Computed values

Formula  Symmetry  Theory  Average of the 3 shortest interatomic distances from the Se site [Å]
Nb1 Pt2 Se6  C2/m  PBE+D3(BJ)  2.558
HfNbV2Se8  P2/m  DFT-LDA  2.510
Nb1 Pt1 Se4  P2/m  PBE+D3(BJ)  2.573
AgSe  C2/c  DFT (PBEsol)  2.567